Simulation summary

Formula	Case	Functional	Remark	Harmonic wavenumber [cm-1]
amorphous SiO2 with 4.1 OH/nm²	band of the Si-O stretch of O bonded to Hf and Si (mixed with the motion of the slab's own bonds; the lower in wavenumber of 2 such; one mode per cell) at the reacting site before the step O-H* + (O)2Hf(C5H5)(NMe2)* → (O)3Hf(C5H5)* + HNMe2 (earlier: HfCp(NMe2)3 binds at O-H and loses NMe2 as HNMe2, then the grafted group loses NMe2 as HNMe2 to another O-H), 1.5 nm² cell	DFT (PBEsol)	such values missed their lab check in r2SCAN+rVV10; one small patch, and a learned potential made the glass	933